Calculated properties

1. Ti6Co5Cu (Immm), Zn substituting for Co (site 2 of 3), 1 in 10: DFT-r2SCAN length of lattice vector a 4.268 Å, cell length b 6.025 Å, lattice constant c 12.80 Å, mean dopant–neighbour distance over the 8 closest atoms 2.651 Å, change in average atomic volume 1.357 %
2. tetragonal ZnZrSc4 (P4/mmm): DFT-r2SCAN length of lattice vector a 3.259 Å, lattice constant c 12.79 Å, mass per unit volume 4.113 g/cm³, average nearest-neighbor distance ⟨d_NN⟩ 3.027 Å, shortest interatomic contact 2.860 Å